At the PBEsol level, Ag$_{2}$GeMgS$_{4}$ (I$\bar{4}$2m) shows a formation energy per atom of -0.54 eV/atom.
At the r²SCAN+D4 level, Ba2OBrI (C2/m) shows a formation energy per atom of -2.69 eV/atom.
At the r²SCAN+D3(BJ) level, YScS3 (C2/m) shows a formation energy per atom of -2.31 eV/atom.
According to r2SCAN, La3NOSe2 (C2/m) has a formation energy per atom of -2.59 eV/atom.